DFT results

Q: What does r²SCAN+rVV10 give for RbNaCd3S4 [Cm]?
A: The m*h,b is 0.58 m0 and the hole mass 3° off the a-axis is 31 m0.

Task: estimate the r²SCAN+U result for CaNiPtO4 [Imma, No. 74].
Answer: a-axis hole effective mass 0.74 m0, effective hole mass along the crystallographic c axis 14 m0 and m*h,b 16 m0

Task: estimate the r²SCAN+rVV10 result for Sn2SiSe4 [Cm, No. 8].
Answer: hole eff. mass (13° from ab-plane normal) 0.097 m0, m*h,b 0.37 m0 and hole mass 13° off the a-axis 3.9 m0

Q: What does r²SCAN give for Sc2TiO5 [Cmc21, No. 36]?
A: The effective hole mass along the crystallographic c axis is 0.76 m0, the m*h,b is 4.8 m0 and the a-axis hole effective mass is 5.4 m0.

Q: What does r²SCAN give for KRh(SO4)2 [C2/m, No. 12]?
A: The m*h,b is 1.4 m0 and the mh at 3° to [001] is 19 m0.

Q: What does r²SCAN+U+rVV10 give for V6O5F19 [P1, No. 1]?
A: The effective mass of holes in the [1−10] direction is 11 m0 and the effective mass of holes in the [110] direction is 16 m0.

Task: estimate the r²SCAN result for CsAc2F7 [Cmmm, No. 65].
Answer: a-axis hole effective mass 1.2 m0 and m*h,b 24 m0

Task: estimate the r²SCAN+U result for BaFeCr2O8 [P-1, No. 2].
Answer: hole mass 2° off the a-axis 6.6 m0

Q: What does r²SCAN+rVV10 give for C13H18N4O2S [P-1, No. 2]?
A: The hole mass 11° off the a-axis is 14 m0 and the hole effective mass at 22° from the normal to the ac plane is 24 m0.

Task: estimate the r²SCAN result for K2Mn3S4 [P2/c, No. 13].
Answer: m*h,b 1.4 m0, mh at 4° to [001] 5.4 m0 and valence-band hole effective mass at an angle of 4° to the reciprocal axis a* 39 m0

Task: estimate the r²SCAN+rVV10 result for InSb3F18 [P-3c1, No. 165].
Answer: hole effective mass in the ab plane 14 m0 and effective hole mass along the crystallographic c axis 25 m0

Task: estimate the r²SCAN result for K3NaCr2O8 [P-3m1].
Answer: hole effective mass in the ab plane 4.7 m0 and effective hole mass along the crystallographic c axis 8.1 m0

Q: What does r²SCAN give for Cs2BaV2O7 [R-3m]?
A: The hole effective mass in the ab plane is 6.4 m0.

Q: What does r²SCAN+rVV10 give for C5H4MgN2O5 [P21, No. 4]?
A: The m*h,b is 4.4 m0, the hole mass 5° off the a-axis is 14 m0 and the hole eff. mass (5° from ab-plane normal) is 19 m0.

Task: estimate the r²SCAN result for InAsO3 [Pnma, No. 62].
Answer: a-axis hole effective mass 1.8 m0, effective hole mass along the crystallographic c axis 3.2 m0 and m*h,b 4.2 m0

Q: What does r²SCAN+rVV10 give for C22H28Ag2N4O10S2 [P-1, No. 2]?
A: The effective mass of holes in a direction inclined at 8° to [10−1] is 12 m0.

Task: estimate the r²SCAN result for CsLa(SeO3)2 [C2/c, No. 15].
Answer: hole mass 6° off the a-axis 1.9 m0, m*h,b 7.6 m0 and hole eff. mass (6° from ab-plane normal) 24 m0

Task: estimate the r²SCAN result for RbLa2Ti2NbO10 [P4mm, No. 99].
Answer: hole effective mass in the ab plane 2.6 m0 and effective hole mass along the crystallographic c axis 28 m0

Q: What does r²SCAN+rVV10 give for HoYAg2Te4 [Cmm2]?
A: The effective hole mass along the crystallographic c axis is 0.36 m0, the a-axis hole effective mass is 0.49 m0 and the m*h,b is 0.50 m0.

Task: estimate the r²SCAN+rVV10 result for C15H17N3OS [P-1, No. 2].
Answer: m*h,b 0.73 m0

Task: estimate the r²SCAN+rVV10 result for W2MoTe2Se4 [P3m1, No. 156].
Answer: hole effective mass in the ab plane 0.73 m0

Q: What does r²SCAN+rVV10 give for Rb5K3H8 [R-3m, No. 166]?
A: The hole effective mass in the ab plane is 1.5 m0 and the effective hole mass along the crystallographic c axis is 1.6 m0.

Task: estimate the r²SCAN+rVV10 result for C4H9ClO2S [P21/c].
Answer: hole mass 3° off the a-axis 12 m0

Q: What does r²SCAN+rVV10 give for Ba3InBi3 [Cmce, No. 64]?
A: The effective hole mass along the crystallographic c axis is 0.21 m0, the m*h,b is 0.69 m0 and the a-axis hole effective mass is 0.98 m0.